Calculations on Zr on In's site in InN (F-43m) (in equilibrium with the phases into which the crystal would decompose) with r2SCAN with HSE06 band edges (remark: further charges may be stable; Its formation energy is below zero at every Fermi level, so either the crystal takes up this defect in bulk, or a competing phase that would limit it isn't listed) yield a formation energy with Fermi level at valence band top (charge +1) of -1.12 eV and a formation energy with Fermi level at valence band top (charge 0) of -0.66 eV.
With hybrid DFT (HSE06), we obtain for lithium replacing strontium in BiMgSr2Sb (Cmc2_1) (Wyckoff site 4a, x = 0, y = 0.03, z = 0) a transition level above valence band (0/-1) of 0.03 eV and a transition level below conduction band (0/-1) of 1.15 eV.
With r2SCAN with HSE06 band edges, we obtain for nitrogen replacing oxygen in monoclinic Ti3Bi4O12 (Wyckoff site 2a, x = 0.36, y = 0.48, z = 1.0) an emission width at 300 K (electron capture at charge 0) of 0.55 eV.
With hybrid DFT (HSE06), we obtain for interstitial H in breyite (CaSiO3) (P-1) a transition level above valence band (+1/-1) of 4.41 eV and a transition level below conduction band (+1/-1) of 2.19 eV.
With hybrid DFT (HSE06), we obtain for a (001)-oriented FeSeS surface (Pmn2_1) (outermost layer S, subsurface Fe, from the bulk band edges) an ionization potential of 6.43 eV.
Calculations on a neutral missing copper atom in SnZrCu2 (P6_3/mmc) (Cu-rich limit) with DFT (r2SCAN) yield a formation energy of 0.21 eV.
With r2SCAN with HSE06 band edges, we obtain for nitrogen replacing tellurium in Nb3Sb2Te5 (I-43m) (on the 12d position, fractional coordinates 0.25, 0.5, 0) (remark: further charges may be stable) a transition level above valence band (0/-1) of 0.81 eV and a transition level below conduction band (0/-1) of 0.44 eV.
Calculations on the tin self-interstitial in pyrite-type SnO2 (Pa-3) with r2SCAN with HSE06 band edges yield a transition level above valence band (+3/+2) of 1.99 eV, a transition level below conduction band (+3/+2) of 0.58 eV, a transition level above valence band (+2/+1) of 2.54 eV, a transition level below conduction band (+2/+1) of 0.02 eV, a transition level above valence band (+1/0) of 2.56 eV and a transition level below conduction band (+1/0) of 0.01 eV.
Calculations on the (11-1) surface of MnGa2F6 (C2/c) (ending in F (out of GaF4) over Ga, GaF3 (out of GaF4) and F, from the bulk band edges) with r2SCAN+U yield an electron affinity of 3.04 eV.
With hybrid DFT (HSE06), we obtain for O on F's site in Sn(PF6)F (P1) (site 1a at 0.03 0.95 0.43) a transition level above valence band (+1/0) of 1.31 eV, a transition level below conduction band (+1/0) of 4.93 eV, a transition level above valence band (0/-1) of 1.46 eV and a transition level below conduction band (0/-1) of 4.79 eV.
Calculations on In on Cu's site in AgCuIn2S4 (I-42m) with hybrid DFT (HSE06) (remark: further charges may be stable) yield a transition level above valence band (+2/+1) of 1.02 eV, a transition level below conduction band (+2/+1) of 0.06 eV, a transition level above valence band (+1/0) of 1.07 eV and a transition level below conduction band (+1/0) of 0.01 eV.
Calculations on N on O's site in CaIn2O4 (Fd-3m) (in the growth that favours it most) with r2SCAN with HSE06 band edges yield a formation energy with Fermi level in mid gap of 3.13 eV.
Calculations on a (001)-oriented AlPdPt2 surface (Fmmm) (outermost layer half a layer of PtPd, subsurface PtAl) with DFT (r2SCAN) yield an outer atoms move out from slab middle (Pt) of -0.37 Å and an outer atoms move out from slab middle (Pd) of -0.23 Å.
Calculations on a (111)-oriented MgCu2-type Al2Sr surface (outermost layer half a layer of Al, subsurface Sr) with DFT (r2SCAN) yield an outer atoms move out from slab middle (Al) of -0.47 Å.
Calculations on Co on Mg's site in AgMg2InS4 (I-42m) with r2SCAN with HSE06 band edges yield a transition level above valence band (+1/0) of 0.37 eV and a transition level below conduction band (+1/0) of 2.45 eV.
Calculations on BaMnSi (P4/nmm) with r2SCAN+rVV10 yield a magnetic moment of 0.00 μB/atom.
Calculations on a (111)-oriented NiNa3H5 surface (Cmcm) (outermost layer Na, subsurface Na) with DFT (r2SCAN) yield a tensile surface stress averaged over directions of 0.2 N/m.
With DFT (r2SCAN), we obtain for the complex formed by titanium replacing zirconium and a missing oxygen atom in baddeleyite (ZrO2) a transition level above valence band (+3/+2) of -0.35 eV, a transition level above valence band (+2/+1) of 2.67 eV, a transition level above valence band (+1/0) of 3.37 eV and a transition level above valence band (0/-1) of 3.73 eV.
With hybrid DFT (HSE06), we obtain for the complex formed by boron replacing gallium and a missing gallium atom in wurtzite GaN (P6_3mc) (remark: B_Ga–v_Ga can rearrange into a lower defect) a binding energy (positive if they attract) (Fermi level at mid-gap) of 0.49 eV, a binding energy (positive if they attract) (Fermi level at the conduction band's bottom) of 0.40 eV and a binding energy (positive if they attract) (between neutral defects) of 0.46 eV.
With hybrid DFT (HSE06), we obtain for a tin antisite on the indium site in SnInNaS4 (I-4) a transition level above valence band (+1/-1) of 2.39 eV and a transition level below conduction band (+1/-1) of 0.79 eV.
With r2SCAN with HSE06 band edges, we obtain for a missing scandium atom in WScN3 (P2_1/m) a unpaired electrons (charge +3) of 0.00, a unpaired electrons (charge +2) of 1, a unpaired electrons (charge +1) of 0.00 and a unpaired electrons (charge -3) of 0.00.
Calculations on an interstitial lithium atom in ZrP2O7 (Pnnm) (at the allowed chemical potentials that minimize its formation energy) with r2SCAN with HSE06 band edges (remark: further charges may be stable; The perfect crystal gains by a distortion that a defect or a carrier set off in another calculation, so it is probably unstable at 0 K, and these numbers are for the undistorted form) yield a formation energy with Fermi level at valence band top (charge +1) of -3.01 eV and a formation energy with Fermi level at valence band top (charge 0) of 1.62 eV.
Calculations on RhFe2Cr (I4/mmm) with DFT (r2SCAN) yield a nearest neighbours (Cr–Rh) of 2.63 Å and a nearest neighbours (Fe–Fe) of 2.63 Å.
With hybrid DFT (HSE06), we obtain for the complex formed by hafnium replacing indium and tin replacing indium in c-In2O3 a net spin moment (charge +2) of 0 μB.
With r2SCAN with HSE06 band edges, we obtain for N on O's site in KSnO(PO4) (Pna21) (site 4a at 0.01 0.49 0.42, in the growth that favours it most) a formation energy with Fermi level at valence band top (charge +2) of 0.49 eV, a formation energy with Fermi level at valence band top (charge +1) of 1.56 eV, a formation energy with Fermi level at valence band top (charge 0) of 2.96 eV and a formation energy with Fermi level at valence band top (charge -1) of 5.59 eV.
With r2SCAN+rVV10, we obtain for a (010)-oriented VO12S3 surface (P-1) (outermost layer O, subsurface 4 O, from the bulk band edges) an ionization potential of 8.86 eV.
With r2SCAN with HSE06 band edges, we obtain for lithium replacing calcium in CaGeO3 (P-1) (2i, frac. coords. 0.28 0.89 0.87, growth conditions minimizing the defect's E_form) a formation energy with Fermi level in mid gap of 0.90 eV.
With r2SCAN with HSE06 band edges, we obtain for lanthanum replacing strontium in RhSr2SbO6 (P2_1/c) (at the allowed chemical potentials that minimize its formation energy) a formation energy with Fermi level at valence band top (charge +1) of -1.08 eV and a formation energy with Fermi level at valence band top (charge 0) of 0.85 eV.
Calculations on chlorine replacing oxygen in SnB4O7 (Pmn2_1) (Wyckoff site 2a, x = 0, y = 0.77, z = 0.34) with r2SCAN with HSE06 band edges (remark: further charges may be stable) yield a transition level above valence band (+1/0) of 4.19 eV and a transition level below conduction band (+1/0) of 0.60 eV.
With DFT (r2SCAN), we obtain for a (10-10)-oriented surface of BZT (Ta2ZnBa3O9) (outermost layer half a layer of BaZnO, subsurface 2 O, from the bulk band edges) an ionization potential of 5.28 eV.
Calculations on a (100)-oriented Np2Se5 surface (P4_2/nmc) (outermost layer Se, subsurface Np2Se3) with DFT (r2SCAN) yield a surface energy of 0.58 J/m2.
With r2SCAN+rVV10 with HSE06 band edges, we obtain for a missing tellurium atom in Cd3HgTe4 (P-4m2) (2g (0, 0.5, 0.13)) a transition level above valence band (+2/0) of 0.36 eV and a transition level below conduction band (+2/0) of 0.75 eV.